amorphous multicomponent oxide with In, Ga and Zn cations in a mole ratio of 2:1:2, O atom (bonded to 2 In and 2 Zn at 1.96 to 2.15 Å), defect-free, quenched sample 7 by HSE06 on r2SCAN geometries (remark: such values missed their lab check; a learned potential made the glass) => ¹⁷O quadrupole coupling constant (C_Q) -1.78 MHz
titanium silicide (TiSi) (Pnma, orthorhombic), point defect I_i, most stable site, I takes a site of Si and pushes that atom out, I next to 7 Ti and 4 Si, host Si displaced off the lattice sites, I taken from I2 gas by DFT-r2SCAN (remark: not checked against measurements; the lowest interstitial has a host atom off its site, which may take a high barrier to reach; in the undisturbed crystal it would dissolve less, bind to vacancies much more strongly and perhaps move faster; the small cell strains the interstitial, raising its energy) => energy of solution ΔE_sol (ZPE not included) 8.28 eV, dissolution energy including zero-point vibrational energy 8.30 eV
Ga-Zn-O in the amorphous phase (Ga:Zn at. ratio 1:5), Ga atom (with a share of the trapped electrons; neighbours O at 1.87, 1.88 and 1.94 Å; nearest metal Zn at 2.44 Å; 1.55 Å from the defect) at an O vacancy (charge 0; the missing O was bonded to 1 Ga and 3 Zn; nearest metals Ga at 1.5 Å, Zn at 1.6 Å, Zn at 2.7 Å, Zn at 2.8 Å and Zn at 3.1 Å) by DFT-r2SCAN (remark: such values missed their lab check; a learned potential made the glass) => ⁷¹Ga QCC (C_Q) -16.8 MHz, η (EFG) 0.81
hydroxylated monoclinic HfO2(001), with 7.6 bridging OH per nm², surface O atom (bonded to H and 2 Hf; accepting an H bond from O; 0.2 Å below the adsorbate-free surface's top heavy atom) beside reacted HF (split into F (on Hf) and H (on O)), coverage 0.95 per nm² by r2SCAN on r2SCAN+rVV10 geometries (remark: other products may be lower) => net Bader charge of the oxygen atom in the ground state -1.33 e, Bader charge of O with the core hole (hole charge included) -0.85 e
wurtzite GaN, point defect Ir_i, charge 0, spin 1/2, about Cs symmetry, nucleus: Ir with 3 N at 1.99 to 2.44 Å and 5 Ga at 2.21 to 2.58 Å, part of the defect and with the most spin by DD-PBE0 on HSE06 geometries (remark: transition-metal guests' couplings missed their lab check; much of the isotropic part may be the PAW potential's error; the PAW potential made test molecules' isotropic parts too large; the orbital term is left out, and may be large; the isotropic part lacks core polarization) => ¹⁹³Ir isotropic hyperfine coupling constant A_iso -57.5 MHz
cubic Sc2O3, nearest-neighbor H_i–H_i pair, charge 0, C1 symmetry, local vibrational mode: the 3rd highest of 4, mainly a rattling of the whole H2 molecule by RPBE at r2SCAN's lattice (remark: the structure may be metastable in r2SCAN) => mode frequency (harmonic) 882 cm-1
zinc-blende GaAs, nearest-neighbor H_i–Si_Ga pair, charge +1, spin 1/2, about C3v symmetry, nucleus: As with 4 Ga at 2.44 to 2.45 Å, 8.5 Å from the atom with the most spin, mean of 3 alike by PBEsol on HSE06 geometries (remark: this charge is never the stable one; the isotropic part lacks core polarization; in a test radical the isotropic part was over 25% off the all-electron value) => ⁷⁵As isotropic hfcc 20.0 MHz, ⁷⁵As dipolar hyperfine coupling A_dip (A∥ = A_iso + 2A_dip) 2.68 MHz
amorphous In-Zn oxide (In:Zn = 2:1), O atom (bonded to 2 In and 1 Zn at 1.93 to 2.23 Å), defect-free, quenched sample 5 by HSE06 on r2SCAN geometries (remark: such values missed their lab check; a learned potential made the glass) => ¹⁷O quadrupole coupling constant (C_Q) 5.34 MHz
clean, adatom-reconstructed silicon(111)-2×2 surface, band of the Si-B stretch of BH2 bonded to Si (one mode per cell) at the reacting site after the step BH3(g) → BH2* + H* (at an adatom and the nearest rest atom (bare Si and bare Si)), 1.5 nm² cell by r2SCAN+rVV10 (remark: not checked against measurements; the product may have lower forms) => infrared intensity I⊥ (per cell, field perpendicular to the surface plane) 1.4 km/mol
wurtzite AlN (P63mc), Al on N's site, net spin 0 μB at charge +4 and 1 μB at charge +3 by HSE06 + one-dimensional multiphonon theory (remark: the same atoms are lower as another defect; one charge is never the lowest (negative U); an unsure charge correction; one vibration describes it poorly; from an extrapolated curve; other routes probably dominate; depends on where the coupling is taken; such values missed their lab check badly, and real capture can be far faster) => electron trapping cross-section at 300 K, direct multiphonon mechanism, trap charge +4 before capture 3.1e-23 cm², electron trapping cross-section at 150 K, direct multiphonon mechanism, trap charge +4 before capture 2.1e-23 cm², electron trapping cross-section at 450 K, direct multiphonon mechanism, trap charge +4 before capture 8.9e-23 cm², direct multiphonon electron capture coefficient at 300 K for the defect in charge state +4 6.6e-16 cm³/s, Ea of the electron capture cross section around 300 K, defect initially in charge state +4 0.04 eV
decomposition of SiF4* to SiF3* + F* over silicon-terminated TaSi2(10-12) with preadsorbed chlorine (3.9 atoms/nm²), 1.53 nm² cell by optB88-vdW//rev-vdW-DF2 (remark: the same calculation in rev-vdW-DF2 missed its lab check on clean surfaces' barriers) => activation energy from the adsorbed reactant 0.55 eV, Ea,rev (from separately adsorbed products) 0.89 eV, transition-state energy relative to the gas-phase reactant 0.19 eV, ETS(covered) − ETS(clean), both relative to the gas phase -0.14 eV
the first transition state in the aqueous cleavage of the Si-O bond of Si(OH)3-OSi(NH2)3 (a cluster model of silicon oxynitride) by water, 3 further explicit waters, in pure water, associative path; at this point: Si-O forms by B3LYP-D4/C-PCM => distance between the central Si and the leaving O 1.627 angstrom, unsigned wavenumber of the imaginary mode 167 cm-1, incipient Si–O bond length 2.272 angstrom, ∠(forming bond, bond to LG) 84 deg
gaseous Zr(NHMe)(OMe)3, name: trimethoxo(methylamido)zirconium by G0W0@ωB97X-D3(BJ)//ωB97X-D3(BJ) (remark: not checked against measurements) => negative of the energy of occupied level 1 relative to vacuum, counted from the highest, degenerate levels grouped 8.4 eV, negative of the energy of occupied level 2 relative to vacuum, counted from the highest, degenerate levels grouped 9.9 eV, negative of the energy of occupied level 3 relative to vacuum, counted from the highest, degenerate levels grouped 10.2 eV, negative of the energy of occupied level 4 relative to vacuum, counted from the highest, degenerate levels grouped 10.5 eV, negative of the energy of occupied level 5 relative to vacuum, counted from the highest, degenerate levels grouped 10.9 eV, negative of the energy of occupied level 6 relative to vacuum, counted from the highest, degenerate levels grouped 11.6 eV
reaction Ir(C2H4)2(Cp)* → Ir(C2H4)2* + (Cp)* on Ir(211) by harmonic transition-state theory on r2SCAN+rVV10//rev-vdW-DF2 (remark: the same calculation in rev-vdW-DF2 missed its lab check on barriers; an adsorbate's ring lies on the surface, and has nearly left its metal; the saddle has no imaginary mode on a rigid slab; it probably has a faster way to split) => lg(k_fwd/s⁻¹) at 200 °C 12.5, lg(k_fwd/s⁻¹) at 300 °C 12.5, lg(k_fwd/s⁻¹) at 400 °C 12.5
Cl on Al sites at the coincidence-matched interface of bilayer graphene with NiAl(110), one solute atom per 1.04 nm², matched at 9:20 surface cells, rotated by 30°, graphene strained by 0.8% and -1.2% by rev-vdW-DF2 (remark: not checked against measurements; an idealized interface, with no sites tried inside the graphene; the solute relaxes over 1 Å off that site) => solute binding energy at the most stable site relative to a substitutional site in bulk NiAl, negative if bound -2.86 eV
outward diffusion of N at the ferromagnetic Co(0001) surface, the most weakly bound atom of an adsorbed layer of 10.5 N atoms/nm² (5 per cell), with the others left on the surface, from its most stable site up to 2.15 Å deep to that on the surface by BEEF-vdW on rescaled rev-vdW-DF2 geometries (remark: not checked against measurements; metastable, as a structure with another adatom moved lies lower; a lower route may have been missed) => zero-point-exclusive overall barrier height 0.95 eV
a-InGaZnO4 surface at a coverage of 6.9 OH/nm², band of the O-H stretch of hydrogen-bonded OH bonded to Ga and In (one mode per cell) at the reacting site before the step O-H* + WF6 → O-WF5* + HF, 1.2 nm² cell by rev-vdW-DF2 (remark: such values missed their lab check in r2SCAN+rVV10; one small patch, and a learned potential made the glass) => harmonic normal-mode frequency 3225 cm-1
c-BP, point defect H_P, charge -1, 1 unpaired electron, H relaxed off the site, no free-carrier scattering, 1e20 defects/cm³, 300 K, relaxation-time approximation by PBEsol (partly with r2SCAN force constants) + T-matrix and Boltzmann transport (remark: the same calculation in r2SCAN missed its lab check on dopants that give free carriers; leaves out scattering by the defect's spin or reorientation; from a small supercell, whose images affect the defect strongly) => phonon frequency at 50% cumulative lattice thermal conductivity 2.7 THz, mean free path below which phonons carry 50% of the heat 630 nm
gaseous GaMe(hfac), name: (hexafluoroacetylacetonato)(methyl)gallium by binary-encounter-Bethe (BEB) theory on Hartree-Fock orbitals with an ωB97M-V threshold (remark: this method missed its lab check) => σ_max (total electron-impact ionization) 20.4 Å²
Hf (P63/mmc), dissolved Mg by optB86b-vdW on r2SCAN geometries (remark: the same calculation in r2SCAN missed its lab check on differences between solutes) => equilibrium vacancy-mechanism diffusion activation energy Q, measured from its lowest-energy site 3.20 eV
amorphous multicomponent oxide with In, Ga and Zn cations in a mole ratio of 1:1:4, 11 O atoms (those within 4 Å of the defect) at an O vacancy (charge 0; the missing O was bonded to 2 Ga and 2 Zn; nearest metals Ga at 1.5 Å, Ga at 1.6 Å, Zn at 2.5 Å, Zn at 2.8 Å and Zn at 3.3 Å) by DFT-r2SCAN (remark: not checked against measurements; a learned potential made the glass; includes a lasting rearrangement of the glass) => mean O 1s binding energy shift in the initial-state approximation, relative to the same atoms without the defect -0.09 eV
V_O+H complex in a-SnZnO with Sn:Zn = 2:1, mean over sites by DFT-HSE06 (remark: a learned potential made the glass; not checked against measurements; in r2SCAN it would probably ionise first at some sites) => easiest single-hop barrier for conversion of metal-bound hydrogen to hydroxyl, charge state +1 1.09 eV
W (Im-3m, cubic), Au_W at the 1/2⟨111⟩ edge dislocation, Burgers vector 1/2⟨111⟩, line along ⟨112⟩, glide plane (110), one defect per 7.7 Å of line by RPBE on PBEsol geometries (remark: the same calculation in r2SCAN missed its lab check) => binding energy to the dislocation (positive = attractive) 1.47 eV
Mo-atom interstitial in amorphous SiCN:H film material with hydrogen concentration of 21 at.%, charge +4, mean over cells' lowest sites by DFT-r2SCAN (remark: this method missed its lab check; the glass is a bond-switching model; the guest binds to a flaw of the glass in some cells) => shortest interatomic distance from Mo 1.82 angstrom
MoO2Cl2(a) → MoO2Cl(a) + Cl(a) on the Mo(321) surface with a preadsorbed boron density of 16.2 atoms/nm², 1.11 nm² cell by harmonic transition-state theory on rev-vdW-DF2 (remark: this method missed its lab check on clean surfaces' barriers; the barrier may be far too high, as the path may not begin at the reactant's lowest pose; the search may have missed a lower arrangement of the layer; may be too fast, as any rise to the separated fragments isn't counted) => log10 γ at 300 °C, γ = reaction probability per gas-surface collision 0.0
the reaction ZrCpCl3(g) + 5 AlH3(N(CH3)3)(g) → ZrAl3(s) + AlCp(g) + AlCl3(g) + 5 N(CH3)3(g) + 15/2 H2(g) by r2SCAN+rVV10//rev-vdW-DF2 (remark: this method missed its lab check, putting depositions too far uphill) => reaction energy (electronic) 1.89 eV, ΔG at 200 °C with each gas at 1 bar -3.32 eV, ΔG at 300 °C with each gas at 1 bar -4.32 eV, ΔG at 400 °C with each gas at 1 bar -5.33 eV
gaseous Hf(NiPr2)(OMe)3⁻, doublet, anion of: (diisopropylamido)trimethoxohafnium by ωB97X-D3(BJ) (remark: the ion is at best metastable) => Hf–N distance 2.113 angstrom, shortest Hf–O bond length (central atom to ligand) 1.985 angstrom, longest center-to-ligand Hf–O distance 2.000 angstrom, smallest nitrogen–hafnium–oxygen angle 96 deg, θ_max(N–Hf–O) 117 deg, smallest angle between two Hf–O bonds at the same Hf atom 93 deg
niobium arsenide (NbAs) (I4_1md, tetragonal), unsupported (100) film with a thickness of 0.69 nm, made, 4 atomic layers, with 2.4 Cl atoms/nm² adsorbed in an ordered layer on the top face by DFT-r2SCAN (remark: a slightly lower magnetic state may exist) => DOS at EF per conductor atom 0.616 states/(eV atom)
4H-polytype SiC(0001) with every topmost Si atom bearing one OH, ordered monolayer of the silanetriol C10H7F17O3Si (O-H* + R-Si(OH)3 → O-Si(OH)2R* + H2O, R = 1H,1H,2H,2H-perfluorodecyl) by optB88-vdW on rev-vdW-DF2 geometries (remark: not checked against measurements; on the hexagonally stacked one of this polytype's two terraces; the silanes aren't cross-linked; a small difference, which magnifies errors; at one density or more, the reference surface relaxed to a lower form) => reaction energy per additional molecule as coverage goes from 2.44 to 3.05 nm⁻² (negative if favourable) -0.8 eV, reaction energy per additional molecule as coverage goes from 3.05 to 3.49 nm⁻² (negative if favourable) -1.4 eV
hydroxylated α-cristobalite SiO2(101) (single silanols, 4.9 OH/nm²), band of the C-C stretch of CH3 bonded to C (the lower in wavenumber of 2 such; 3 modes per cell) at the reacting site after the step O-H* + Hf(OiPr)4 → O-Hf(OiPr)3* + iPrOH, 1.6 nm² cell by rev-vdW-DF2 (remark: the product may have lower forms) => ⟨d⟩ of the stretching bonds 1.524 angstrom
β-Si3N4(0001) with 6.0 OH and 6.0 NH per nm², loss peak (mostly the N-H stretch of hydrogen-bonded NH bonded to two Si) in the infrared difference spectrum (after less before, reacting groups only, field normal to the surface, 20 cm-1 line width) of the step O-H* + HfCl4 → O-HfCl3* + HCl, 1.5 nm² cell by r2SCAN+rVV10 (remark: not checked against measurements; the product may have lower forms) => infrared (IR) absorption intensity lost per simulation cell, as for one line of the same height 20 km/mol
Zn_1 on Cu(111), unreacted with the surface by r2SCAN+rVV10 (remark: this method missed its lab check) => energy required to remove the adatom from the surface to vacuum as a free atom 1.52 eV